First-principles data

1. triclinic C8H6N2O2Se4 [P-1]: HSE06+D3(BJ) computed band gap 1.31 eV